DFT results

Within HSE06+D3(BJ)//r2SCAN+rVV10, a 2-atom Pt cluster on bare β-Si3N4(0001) (unreacted with the surface) (remark: the same calculation in r2SCAN+rVV10 missed its lab check; the surface is metastable, as it has a lower form) is found to have an energy of the heaped or upright form less the flat-lying form of 3.84 eV.
Within ωB97M-V//r2SCAN+rVV10, Si(nPr)(OMe)3 adsorbed on hydroxylated monoclinic HfO2(-111), with 2.3 terminal OH and 2.3 bridging OH per nm² (coverage 0.76 per nm², intact) (remark: not checked against measurements) is found to have an energy of adsorption, negative when adsorption is favorable of -2.39 eV.
Within rev-vdW-DF2, the step in which adsorbed RhCl(PF₃)₂ and adsorbed H react to give adsorbed Rh(PF₃)₂ and adsorbed HCl on Rh(111) (remark: this method puts whole depositions too far uphill) is found to have a ΔE_rxn (species adsorbed separately) of 1.46 eV.
aqueous Si–N cleavage of the Si(OH)₃-NH₂ cluster model of SiN_x with water as the reactant and HF as the promoter (3 further explicit waters, etchant at 1 mol/L, associative path) was studied in LC-ωPBE-D3(BJ)/SMD//B3LYP-D4 (remark: this method missed its lab check), where its G_rel of the reactant complex (RC) at 25 °C, with the infinitely separated reactants set to zero equals 1.1 kJ/mol, its activation free energy from the separated reactants to the first transition state (Si–O bond formation) at 25 °C equals 16.5 kJ/mol, its free energy of the adduct intermediate relative to the isolated reactants at 25 °C equals -3.3 kJ/mol, its G_rel of transition state 2 (H transfer and Si–N bond rupture, 25 °C, zero at the isolated reactants) equals 13.6 kJ/mol and its ΔGPC relative to isolated reactants (T = 25 °C) equals -59.5 kJ/mol.
Fᵢ migration in tungsten (W) (space group Im3̄m) (under 1 bar of F2, as if the solution stayed dilute and no compound formed) was studied in PBEsol + harmonic transition-state theory on rescaled r2SCAN geometries and vibrations (remark: not checked against measurements), where its log₁₀ of the permeability Φ (atoms m⁻¹ s⁻¹) at 100 °C equals -26.7, its log₁₀ of the permeability Φ (atoms m⁻¹ s⁻¹) at 400 °C equals -6.9 and its log₁₀ of the permeability Φ (atoms m⁻¹ s⁻¹) at 800 °C equals 2.4.
SF₄ on the 2×1 Si(100) surface, each dimer half OH- and half H-terminated, with the OH ends all on one side of the row (coverage 0.85 per nm², intact) was studied in r2SCAN+rVV10 (remark: not checked against measurements; at best metastable, as a reacted form is lower in r2SCAN+rVV10), where its energy of adsorption, negative when adsorption is favorable equals -0.52 eV.
Within HSE, TiAl3-type HfGa₃ (r2SCAN structure) is found to have an a-axis ρ₀λ figure of merit in the constant-mean-free-path approximation of 14.6 ×10⁻¹⁶ Ω m², a ρ₀λ product along c (constant mean free path approximation) of 16.6 ×10⁻¹⁶ Ω m² and a product of bulk resistivity and electron mean free path ρ0λ (constant λ, conductivity averaged over directions) of 15.2 ×10⁻¹⁶ Ω m².
the gas-phase silylation Pt(CH3)3Cp + Si2H6 → Pt(SiH3)(CH3)2Cp + SiH3CH3 was studied in transition-state theory with Eckart tunneling on r2SCAN-D4//ωB97X-D3(BJ) (remark: not checked against measurements; part of the path wasn't followed, so the barrier may be higher), where its log10 of the high-pressure-limit rate constant (cm³ molecule⁻¹ s⁻¹) at 100 °C equals -33.7, its log10 of the high-pressure-limit rate constant (cm³ molecule⁻¹ s⁻¹) at 200 °C equals -30.0, its log10 of the high-pressure-limit rate constant (cm³ molecule⁻¹ s⁻¹) at 300 °C equals -27.5 and its log10 of the high-pressure-limit rate constant (cm³ molecule⁻¹ s⁻¹) at 400 °C equals -25.7.